{"compound": "geikielite (magnesium titanate)", "system": "Ag substituting for Ti, 1 out of 8", "method": "DFT (r2SCAN)", "cell length a [angstrom]": 5.078, "unit cell dimension c [angstrom]": 13.91, "average distance from the dopant site to its 6 nearest neighbors [angstrom]": 2.088, "relative change in volume per atom [%]": 1.195}